CdSbTe3 [C2/m] by RPBE+D3 (remark: doubtful: it includes the strain energy of another functional's geometry) => formation enthalpy -0.06 eV/atom